Q: What does TM give for tetragonal Ti2Co3Al (No. 123)?
A: The N(E) within ~0.2 eV of EF is 0.475 states/eV per atom, the spin polarization near the Fermi level is 77.04 % and the largest on-site spin moment is 1.055 Bohr magnetons.

Task: estimate the LDA result for tetragonal Ag8Si (No. 139).
Answer: N(E) within ~0.2 eV of EF 0.253 states/eV per atom

Q: What does PBEsol give for hexagonal Pt6In2SnSb (No. 187)?
A: The N(E) within ~0.2 eV of EF is 0.451 states/eV per atom.

Q: What does WC give for orthorhombic MnPt2Al (No. 65) (+3% isotropic strain within the (010) plane) (remark: not the ground state)?
A: The N(E) within ~0.2 eV of EF is 0.484 states/eV per atom, the mean carrier speed at the Fermi energy is 4.713 10⁵ m/s, the spin polarization near the Fermi level is -3.06 % and the largest on-site spin moment is 3.773 Bohr magnetons.

Task: estimate the WC result for tetragonal MnFe2MgN (No. 123) (+2% equibiaxial strain in (001), other strain components zero).
Answer: N(E) within ~0.2 eV of EF 0.814 states/eV per atom, spin polarization near the Fermi level -37.27 % and largest on-site spin moment 1.583 Bohr magnetons

Task: estimate the PBEsol result for rhombohedral Fe4ZnGa3 (No. 166) (uniaxial strain ∥ [1-100]: -2.4%, transverse dimensions constant).
Answer: N(E) within ~0.2 eV of EF 1.160 states/eV per atom, spin polarization near the Fermi level -74.20 %, largest on-site spin moment 1.256 Bohr magnetons and uniaxial tensile stress (negative in compression) -8.999 GPa

Q: What does HSE06 give for monoclinic ZrIr3Ge2Si2 (No. 6)?
A: The N(E) within ~0.2 eV of EF is 0.319 states/eV per atom.

Q: What does r²SCAN give for tetragonal TaAgZn6 (No. 123)?
A: The N(E) within ~0.2 eV of EF is 0.340 states/eV per atom.

Q: What does LAK give for Mn3FePt4 (P4/mmm) (remark: not the ground state)?
A: The N(E) within ~0.2 eV of EF is 0.351 states/eV per atom, the spin polarization near the Fermi level is -38.71 % and the largest on-site spin moment is 4.092 Bohr magnetons.

Q: What does r²SCAN give for tetragonal Zr6RuRh (No. 139) (-3.6% isotropic strain within the (001) plane)?
A: The N(E) within ~0.2 eV of EF is 0.954 states/eV per atom, the strain energy Es is 31.66 meV per atom and the half-trace of the in-plane stress tensor (compression negative) is -6.485 GPa.

Task: estimate the r²SCAN result for monoclinic SbTeSe3 (No. 11) (under an applied pressure of 6 GPa).
Answer: N(E) within ~0.2 eV of EF 0.149 states/eV per atom

Q: What does vdW-DF-C09 give for HfIr5Sn4 (P4/mmm) (on the lattice of HfIr5Al4)?
A: The N(E) within ~0.2 eV of EF is 0.790 states/eV per atom.

Q: What does PBEsol give for monoclinic AgCu3 (No. 12)?
A: The N(E) within ~0.2 eV of EF is 0.290 states/eV per atom and the mean carrier speed at the Fermi energy is 10.23 10⁵ m/s.

Q: What does r2SCAN+SOC give for LaPd2SbAs (P4/nmm)?
A: The N(E) within ~0.2 eV of EF is 0.321 states/eV per atom.

Q: What does OFR2 give for tetragonal TiPt8 (No. 139)?
A: The N(E) within ~0.2 eV of EF is 0.929 states/eV per atom.

Task: estimate the BEEF-vdW result for tetragonal CoIn6 (No. 123).
Answer: N(E) within ~0.2 eV of EF 0.634 states/eV per atom